[r2SCAN] Zn6MgS6Se (space group R3m, rhombohedral), point defect Se_S⁰ (site 4 of 6), 42-atom supercell: mean radial shift ⟨Δr⟩ of the defect's first neighbours (negative if inward) = 0.086 Å, largest displacement magnitude among host-lattice atoms = 0.101 Å
[PBEsol] Ga2InB2Sb5 (space group Cm, monoclinic), point defect Sb_B⁰ (site 2 of 2), 30-atom supercell: mean radial shift ⟨Δr⟩ of the defect's first neighbours (negative if inward) = 0.318 Å, largest displacement magnitude among host-lattice atoms = 0.546 Å
[r2SCAN] CuSc5S8 (space group F-43m, cubic), point defect V_Sc⁰ (4-fold site), 28-atom supercell: mean radial shift ⟨Δr⟩ of the defect's first neighbours (negative if inward) = -0.009 Å, largest displacement magnitude among host-lattice atoms = 0.145 Å
[r2SCAN] Co2Fe9Mn (space group P4/mmm, tetragonal), point defect V_Fe⁰ (site 4 of 4), 24-atom supercell: mean radial shift ⟨Δr⟩ of the defect's first neighbours (negative if inward) = -0.110 Å, largest displacement magnitude among host-lattice atoms = 0.114 Å